{"compound": "crystalline niobium nitride on top of alumina, interfacial oxygen 4.5 nm⁻²", "method": "r2SCAN", "remark": "a learned potential made the glass", "Φm of the separated electrode [eV]": 5.991}
{"compound": "PbTa on top of hafnium silicate", "method": "r2SCAN", "remark": "a learned potential made the glass", "Φm of the separated electrode [eV]": 4.105, "work per unit area to separate the interface without relaxation [J m-2]": 0.147}
{"compound": "Sn3Pt on top of zirconia", "method": "r2SCAN", "remark": "a learned potential made the glass", "Φm of the separated electrode [eV]": 4.265, "work per unit area to separate the interface without relaxation [J m-2]": 0.445}
{"compound": "largely disordered La3Ir on top of zirconia, interfacial oxygen 2 nm⁻²", "method": "r2SCAN", "remark": "a learned potential made the glass", "Φm of the separated electrode [eV]": 2.703, "work per unit area to separate the interface without relaxation [J m-2]": 4.308}